Computed values

| Crystal | Symmetry | Case | Theory | Remark | Result |
|---|---|---|---|---|---|
| LaRuSiF | P4/nmm | partner: MgO(001) | r2SCAN | - | work of adhesion to the (001) face of MgO calculated with the r²SCAN meta-GGA 0.82 J m-2; r2SCAN adhesion-to-cohesion ratio on the (001) surface of MgO 0.47 |
| Ti$_{2}$AlC/ZnTe (001) interface | - | - | r2SCAN with HSE06 band edges | this method failed a lab check: a barrier's change between two contacts on one III–V crystal; this method failed a lab check: a barrier's change between two nitrides or other such compounds on Si or Ge | Φ$_{Bn}$ 0.882 eV; Φ$_{Bp}$ 1.08 eV |
| film of KBr (100) [Fm$\bar{3}$m] on BaSiN$_{2}$ (010) [Cmce] | - | - | r2SCAN+rVV10 with HSE06 band edges | - | ΔE$_{v}$ (film relative to the substrate) -2.90 eV; ΔE$_{c}$ (film relative to the substrate) -1.52 eV |
| Pt (100) [Fm$\bar{3}$m] grown on V$_{3}$B$_{4}$ (001) [Immm], coincidence cell 3 | - | - | r2SCAN+rVV10 | - | W$_{sep}$ 5.47 J m-2; shortest interatomic distance across the interface 2.30 Å; ΔΦ (film relative to the substrate) 1.71 eV |
| NH$_{4}$NaLi$_{2}$Lu$_{3}$Be$_{2}$F$_{17}$ | R3 | - | r2SCAN | - | theoretical direct band gap 7.10 eV |
| Fm-3m MgS(100) on Cmcm InPO4(011) | - | - | r2SCAN+rVV10 | - | W$_{sep}$ 1.12 J m-2; shortest interatomic distance across the interface 1.94 Å; interface dipole (ID) -1.69 eV |
| CdCl$_{2}$ (0001) [R$\bar{3}$m] grown on GaAs (111)A [F$\bar{4}$3m], coincidence cell 2 | - | - | r2SCAN+rVV10 | - | W$_{sep}$ 0.276 J m-2; shortest interatomic distance across the interface 3.11 Å; interface dipole (ID) -0.0896 eV |
| ZrGe$_{2}$/BP (001) interface | - | - | r2SCAN | - | interface energy E$_{int}$ 1.00 J m-2 |
| Ca$_{4}$PtSn$_{3}$ | P4/mmm | - | PBEsol | - | crystallographic density D$_{x}$ 5.87 g/cc; decomposition energy ΔE$_{d}$ (compound minus competing phases) 76 meV/atom; electronic density of states at the Fermi level N(E$_{F}$) 0.34 per eV per atom |
| film of NaBr (100) [Fm$\bar{3}$m] on As$_{2}$S$_{3}$ (010) [P2$_{1}$/c], coincidence cell 2 | - | - | r2SCAN+rVV10 with HSE06 band edges | - | ΔE$_{v}$ (film relative to the substrate) -0.656 eV; ΔE$_{c}$ (film relative to the substrate) 1.98 eV |
| film of BeF$_{2}$ (10$\bar{1}$1) [P3$_{1}$21] on BeO (11$\bar{2}$0) [P6$_{3}$mc] | - | - | r2SCAN+rVV10 with HSE06 band edges | - | ΔE$_{v}$ (film relative to the substrate) -3.05 eV; ΔE$_{c}$ (film relative to the substrate) -1.58 eV |
| TiVO$_{3}$ | R$\bar{3}$ | - | r2SCAN | - | G 90 GPa; Young's modulus 236 GPa |